Simulation summary

[r2SCAN meta-GGA] InGaZnO₄ (amorphous), 12 non-hydroxyl O atoms (those within 4 Å of the defect) at interstitial H (charge +1; as a hydroxyl; nearest metals Ga at 2.6 Å, In at 2.7 Å, In at 2.7 Å, Ga at 3.0 Å and Zn at 3.4 Å) (remark: not checked against measurements; a learned potential made the glass; includes a lasting rearrangement of the glass; without the cell's charged background, about 0.2 eV higher per unit of positive charge): average initial-state O 1s BE shift vs. the same atoms in the defect-free cell = -0.10 eV